First-principles data

Q: What does PET-OMat-S (machine-learned potential) give for the (110) surface of PdCd in P4/mmm (6.4 Å film)?
A: The surface energy is 0.93 J/m².

Q: What does optB86b-vdW give for the hexagonal Be2Hf (11-20) surface in P6/mmm (t_film = 11.3 Å) (remark: doubtful: it includes the strain energy of another functional's geometry)?
A: The surface energy is 2.80 J/m².

Task: estimate the MACE-MPA-0+D3(BJ) (machine-learned potential) result for the (010) surface of BaPdO3 in C2/m (8.4 Å film).
Answer: surface energy 0.95 J/m²

Task: estimate the LDA result for the rhombohedral Hf2ZnN (11-20) surface in R-3m (t_film = 8.0 Å) (remark: doubtful: it includes the strain energy of another functional's geometry).
Answer: surface energy 2.61 J/m²